Simulation summary

Calculations on B at the Σ7 (321)[-111] symmetric tilt grain boundary in fcc Ir (one solute atom per 0.83 nm²) with DFT (r2SCAN) (remark: this method missed its lab check) yield a segregation energy from an interstitial site in bulk Ir (negative if bound) (most stable site) of -1.63 eV.